* sodium mercury bismuth sulfide (NaHgBiS4) (I-4, No. 82): DD-RSH-CAM computed minimum direct band gap 2.210 eV